DFT results

a-Ga-Zn-O (cation ratio Ga:Zn = 5:1), Ga atom (bonded to 5 O at 1.86 to 2.17 Å), no defects, quench #5
functional: LAK on r²SCAN geometries
remark: such values missed their lab check; a learned potential made the glass
⁷¹Ga C_Q: -19.2 MHz

a-In-Ga-O (cation ratio In:Ga = 3:1), Ga atom (bonded to 4 O; 3.67 Å from the defect) at an O vacancy (charge +2; the missing O was bonded to 3 In and 1 Ga; nearest metals In at 2.0 Å, In at 2.0 Å, Ga at 2.2 Å, In at 2.6 Å and Ga at 3.7 Å)
functional: HSE06 on r²SCAN geometries
remark: such values missed their lab check; a learned potential made the glass; the sign means little, as η is near 1
⁷¹Ga C_Q: -24.2 MHz